Computed values

1. IrPtAl2 (Pmmm): GGA-PBEsol heat of formation -0.9 eV atom⁻¹